1. orthorhombic Ir1 Si1 (Pnma), sulfur trapped by the silicon vacancy, S next to 6 Ir and 2 Si: DFT-r2SCAN closest S-Ir contact 2.38 Å, closest S-Si contact 2.80 Å, off-center displacement of S from the vacancy at the nearest ideal Si site 0.07 Å